Simulation summary

Formula; System; Functional; Remark; Adsorption energy, defined as E(adsorbate/surface) − E(surface) − E(free adsorbate) [eV]
InMe3 adsorbed on β-Si3N4(0001) with 6.0 NH2 and 6.0 NH per nm²; molecular adsorption, coverage 0.67 nm⁻²; rev-vdW-DF2//r2SCAN+rVV10; not checked against measurements; -0.88